{"formula": "In2GaP3", "sg": "Pmn21", "case": "neutral Ga vacancy, 24-atom cell, from the pure elements", "xc": "SevenNet-l3i5 (machine-learned potential)", "formation energy [eV]": 3.0}
{"formula": "Au5 Cu3", "sg": "P4/mmm", "case": "(110) slab, 8.0 Å thick film", "xc": "HSE06", "remark": "doubtful", "density of states within about 0.2 eV of the Fermi level [states/eV per atom]": 0.263}
{"formula": "Fe4 Ge1", "sg": "I4/m", "xc": "SevenNet-l3i5 (machine-learned potential)", "remark": "doubtful: it relaxed to a cell whose proportions differ from the given one's by over 8%", "shear modulus (Hill average) [GPa]": 40.98, "Young's modulus (Hill average) [GPa]": 111.5, "elastic constant C11 [GPa]": 179.6, "elastic constant C12 [GPa]": 83.43, "elastic constant C13 [GPa]": 132.2, "elastic constant C33 [GPa]": 159.2}
{"formula": "RhTaO4", "sg": "P2/c", "case": "neutral O vacancy (next to 1 Rh and 2 Ta), 48-atom cell", "xc": "HSE06", "calculated widest gap near the Fermi level [eV]": 1.421, "calculated gap between filled and empty levels [eV]": 1.421}
{"formula": "Ag4 Au5 In2", "sg": "Pbam", "xc": "PBEsol", "formation energy [eV/atom]": -0.1}
{"formula": "Mo1 N6 W5", "sg": "P3m1", "case": "Nb_W defect (site 5 of 5), 1-in-20 replacement", "xc": "PBEsol", "density of states within about 0.4 eV of the Fermi level [states/eV per atom]": 0.658}
{"formula": "Co1 Ir1 Ti2", "sg": "R-3m", "case": "Pt_Co defect, 1-in-8 replacement", "xc": "PBEsol+DMFT", "largest lasting moment of a d shell in the paramagnet [μB]": 0.982, "largest instantaneous moment of a d shell [μB]": 1.603}
{"formula": "Au1 C2 Hf4 Zn1", "sg": "P-6m2", "case": "(11-20) slab, 8.1 Å thick film", "xc": "HSE12s", "remark": "doubtful: it includes the strain energy of another functional's geometry", "surface energy [J/m2]": 2.1}
{"formula": "Mg1 O6 Ti3", "case": "(11-20)-oriented film, thickness: approx. 8 Å, indexing: ordered cell, substitution: Se for outermost O", "xc": "HSE06", "calculated smallest direct gap [eV]": 0.885}
{"formula": "PtAu4Cu5", "sg": "P4/mmm", "case": "(101) surface, 11.0 Å film", "xc": "SCAN+rVV10", "remark": "doubtful", "density of states within about 0.2 eV of the Fermi level [states/eV per atom]": 0.393}
{"formula": "F8 Si1 Zn2", "sg": "C2/m", "case": "(010) slab, 9.7 Å thick film", "xc": "r2SCAN+D3(BJ)", "ionization energy [eV]": 8.9}
{"formula": "Ge1 Ni1 Si1 Zr2", "sg": "C2/m", "xc": "HSE06", "density of states within about 0.4 eV of the Fermi level [states/eV per atom]": 0.386}
{"formula": "Pt3 S2 Se2 Te2", "sg": "P3m1", "case": "As_S defect (site 2 of 2), 1-in-8 replacement", "xc": "HSE06+D3(BJ)", "density of states within about 0.4 eV of the Fermi level [states/eV per atom]": 0.143}
{"formula": "Cd1 Ga1 Sb1 Te1", "sg": "R3m", "case": "(11-20) slab, 4.4 Å thick film", "xc": "r2SCAN", "surface energy [J/m2]": 0.3}
{"formula": "At1 N1 Th1", "sg": "P4/nmm", "case": "ultrathin sheet, 3L", "xc": "r2SCAN+rVV10", "mean electron effective mass [m_e]": 0.54}
{"formula": "Y2AgGa9", "sg": "P4/mmm", "xc": "r2SCAN", "lattice constant a [Å]": 4.211, "lattice constant c [Å]": 12.62}